Calculated properties

When a (100)-cut slab of hafnium monosilicide (HfSi) (thickness ~10 Å, Ti replacing the outermost Hf atoms) is calculated with DFT-PBEsol, the average nearest-neighbor distance is 2.527 Å, the thickness excluding van der Waals radii is 8.288 Å and the distance from a substituted site to the nearest host atom in the film is 2.485 Å. We ran DFT-PBEsol on cubic potassium antimonide(110) (5.9 Å thin film) and found that its average nearest-neighbor distance is 3.506 Å, its z_max − z_min of the slab's atomic positions is 3.542 Å and its shortest interatomic contact is 3.495 Å. When a (100)-cut slab of dicopper antimonide (Cu2Sb) (thickness ~8 Å, Au replacing the outermost Cu atoms) is calculated with DFT-PBE, the average nearest-neighbor distance is 2.660 Å, the thickness excluding van der Waals radii is 7.703 Å and the distance from a substituted site to the nearest host atom in the film is 2.682 Å. We ran PBE+D3(BJ) on a sheet of NbMoSe4 (Pmma) (1 layer) and found that its average nearest-neighbor distance is 2.554 Å, its thickness excluding van der Waals radii is 3.392 Å, its lattice constant a is 3.365 Å and its b-axis length is 5.825 Å.